CaBe(CO3)2 in P-4 by DFT (r2SCAN) => volume 14 Å^3/atom
rhombohedral BeB$_4$ON$_4$ in R3m, no. 160 by HSEsol => ΔE$_f$ -1.7 eV/atom
Hf6Ge7Se7 in P4/nmm by r2SCAN+rVV10 => energy above the convex hull of competing phases 71 meV atom⁻¹
monoclinic Sc$_2$O$_2$Te in C2/c, no. 15 by G0W0 with spin-orbit coupling => computed band gap 2.2 eV
triclinic Sc$_8$CaSiS$_{10}$ in P1, no. 1, interstitial helium (He$_{\mathrm{i}}$) by DFT (r2SCAN) => single-atom helium binding energy in the host -0.35 eV
rhombohedral Al$_3$GaO$_6$ in R3, no. 146 by DD-RSH-CAM with spin-orbit coupling => computed lowest direct band-to-band transition energy minus band gap in DD-RSH-CAM 0.04 eV
cubic TiOs$_2$Ge in Fm$\bar{3}$m, no. 225 by DFT (r2SCAN) => crystallographic density D$_x$ 14.77 g/cm^3, energy above the convex hull of competing phases 3 meV atom⁻¹, E$_{coh}$ 6.63 eV/atom
monoclinic B$_3$AsP$_2$ in Cc, no. 9 by HSE06+D3 => net magnetic moment μ 0.0 μ_B/atom
monoclinic ZnMg$_3$O$_4$ in C2/m, no. 12 by DFT (r2SCAN) => compression modulus 173 GPa
cubic Be$_{24}$Zn$_7$GeTe$_{32}$ in P$\bar{4}$3m, no. 215 by r2SCANh => computed band gap in the presence of spin-orbit coupling 1.66 eV, crystallographic density D$_x$ 5.17 g/cm^3, energy above the convex hull of competing phases 43 meV atom⁻¹
Ag7CrO12 in F-43m by DFT (r2SCAN) => net magnetic moment μ 0.0 μ_B/atom
triclinic V$_2$Si$_4$O$_{13}$ in P1, no. 1, (01$\bar{1}$) surface by DFT (r2SCAN) (remark: may be polar) => E$_{surf}$ 1.4 J m⁻²